Calculations on CuAlTe2 (space group I-42d) with r2SCAN+rVV10 yield a F_vib(50 K) of 29 meV per atom, a F_vib(100 K) of 24 meV per atom, a F_vib(200 K) of 1 meV per atom, a F_vib(298 K) of -32 meV per atom, a F_vib(600 K) of -177 meV per atom and a F_vib(1000 K) of -429 meV per atom. Calculations on Co2Pd2O7 (space group Fd-3m) with r2SCAN+U yield a F_vib(50 K) of 70 meV per atom, a F_vib(100 K) of 69 meV per atom, a F_vib(200 K) of 61 meV per atom, a F_vib(298 K) of 46 meV per atom, a F_vib(600 K) of -35 meV per atom and a F_vib(1000 K) of -197 meV per atom.